α-Bi2O2(SeO3) (Aem2), neutral Se vacancy, Se-rich
functional: r2SCAN+rVV10
formation energy: 4.95 eV

gadolinium cuprate (I4/mmm, no. 139), neutral Gd vacancy, μ_Gd at the Gd-rich limit
functional: r2SCAN meta-GGA
formation energy: 12.73 eV